Computed values

[r2SCAN+DMFT at 600 K with a fixed double counting] ZrFe3Co3Ga6 (P-1, triclinic): percentage of magnetic-ion-derived states at the poorer edge of the DMFT gap Eg, reported as 0 if Eg is zero or set by a wide band = 0.00 %, mean long-time local moment on iron in dynamical mean-field theory = 1.62 μB
[r2SCAN+U] CrNbO4 (I41md): mass density = 5.30 g/cc, E_hull (compound itself excluded from the hull) = 8 meV atom⁻¹